First-principles data

Crystal & Symmetry & Method & Formation energy from the elements [eV per atom] \\
\hline
VTaS & No. 14 & r²SCAN & -0.7 \\
Sc2HfZr2 & Cmcm & r²SCAN & 0.1 \\
Mn5FeRh6 & Immm & r²SCAN & -0.4 \\
Cu3Pd2Sr3 & No. 63 & r²SCAN & -0.3 \\
GaRhBa2 & No. 160 & r2SCAN+rVV10 & -0.5 \\
Zr8C4ON3 & No. 166 & r²SCAN & -1.6 \\
TaRu2Zn & P4/mmm & r²SCAN & -0.4 \\
Pb4Rb3F12 & No. 204 & r²SCAN & -2.6 \\
AcSr2NaF8 & No. 47 & r²SCAN & -4.1 \\
VPbNaO5 & No. 15 & r²SCAN & -1.9 \\
Cr9Ta4 & No. 166 & r²SCAN & 0.1 \\
ScMn3Ba4O12 & No. 166 & r2SCAN+U & -2.7 \\
MnPb2NaF11 & No. 12 & r2SCAN+U & -2.4 \\
ordered In0.0625Ga0.875Al0.0625 & No. 38 & r²SCAN & 0.1 \\
InTlO3 & No. 148 & r²SCAN & -1.3 \\
C10H18AgN3O6 & No. 2 & r2SCAN+rVV10 & -0.3 \\